Simulation summary

formula	space group	system	functional	result
trigonal YScGaN3	P3m1	-	DFT (PBE)	lowest optical phonon at the zone centre (negative if imaginary) 82.04 cm⁻¹; mean electronic relative permittivity 9.719
orthorhombic Ga3Al3NAs5	Pmm2	-	PET-OMAD-S (machine-learned potential)	formation energy -0.28 eV per atom
monoclinic Fe3Co3Pd2Ni4	Cm	+3.6% uniaxial strain along [100]	PW91	magnetic moment 1.38 μB per atom
tetragonal TaVSe5	I4mm	at 3 GPa	DFT (PBEsol)	change in volume -6.723 %